First-principles data

crystal; symmetry; system; method; remark; result
Mg3Cd; Pm-3m; on the lattice of Mg3Tm; PW91; -; "DOS within ~0.2 eV of E_F 0.473 states/eV per atom; Fermi velocity averaged over the Fermi surface 11.10 10⁵ m/s"
NbReS2Se2; No. 156; -; r²SCAN+rVV10; -; DOS within ~0.2 eV of E_F 0.735 states/eV per atom
NiTa2S4; -; nanosheet; revPBE; -; DOS within ~0.2 eV of E_F 0.529 states/eV per atom
TiPtSi2; No. 31; -1.5% biaxial strain in the (001) plane; optB88-vdW; -; DOS within ~0.2 eV of E_F 0.432 states/eV per atom
RuRhAl; No. 156; on the lattice of CoRhAl; RPBE; -; "DOS within ~0.2 eV of E_F 0.607 states/eV per atom; Fermi velocity averaged over the Fermi surface 4.219 10⁵ m/s"
SiGe; No. 194; -; DFT (PBEsol); -; "DOS within ~0.2 eV of E_F 0.366 states/eV per atom; total-energy difference E − E_Imm2 267.3 meV atom⁻¹; Hill shear modulus 26.67 GPa; isotropic Young's modulus in the Voigt–Reuss–Hill (VRH) scheme 71.38 GPa"
MnAgAl2; No. 123; -; DFT (PBEsol); -; "DOS within ~0.2 eV of E_F 0.473 states/eV per atom; Fermi velocity averaged over the Fermi surface 4.222 10⁵ m/s; spin polarization near E_F -7.93 %; largest single-site spin moment (m_max) 2.094 μB"
AgAl3; Cmmm; -; r2SCAN meta-GGA; -; DOS within ~0.2 eV of E_F 0.335 states/eV per atom
Mg2NbTe2; No. 194; -; optB88-vdW; doubtful; DOS within ~0.2 eV of E_F 1.605 states/eV per atom
TiMoN2; P4/mmm; -; RPBE; -; "DOS within ~0.2 eV of E_F 0.605 states/eV per atom; Fermi velocity averaged over the Fermi surface 5.184 10⁵ m/s"
IrNi3Ge2Si2; Pm; -; PW91; -; DOS within ~0.2 eV of E_F 0.287 states/eV per atom
PtNiCu2; No. 12; -; DFT (PBEsol); -; "DOS within ~0.2 eV of E_F 0.607 states/eV per atom; Fermi velocity averaged over the Fermi surface 4.571 10⁵ m/s; direction-averaged ω_p 5.827 eV; orientationally averaged ρλ figure of merit 8.256 10⁻¹⁶ Ω m²"
Pb3GeSn2; No. 44; -; DFT (PBEsol); -; DOS within ~0.2 eV of E_F 0.194 states/eV per atom
rocksalt VN; -; -; revPBE; -; DOS within ~0.2 eV of E_F 0.887 states/eV per atom
Th2SbN2; No. 139; -2% biaxial strain in the (001) plane; r²SCAN+SOC; -; "DOS within ~0.2 eV of E_F 0.183 states/eV per atom; strain energy E_s 11.43 meV atom⁻¹; half-trace of the in-plane stress tensor (compression negative) -4.133 GPa"
tistarite (Ti2O3); -; -; DFT (PBE); doubtful; DOS within ~0.2 eV of E_F 0.421 states/eV per atom